Computed values

* Co7Pd (P-6m2): DFT-PBEsol V/N 11.1 A^3/atom
* HfSn3SSe7 (P3m1): rVV10 incompressibility 35 GPa